Calculated properties

Fe₃Mn (space group P6̄m2, No. 187) by WC (remark: doubtful: it includes the strain energy of another functional's geometry) → relative energy E_rel (reference: Cmmm structure) -80.17 meV/atom
AgZr₂ (space group Fd3̄m, No. 227) by MEAM (force field) → relative energy E_rel (reference: Cmmm structure) -42.26 meV/atom
MnW (space group R3̄m, No. 166) by PET-OMat-S (machine-learned potential) (remark: not the ground state) → relative energy E_rel (reference: Cmmm structure) 230.5 meV/atom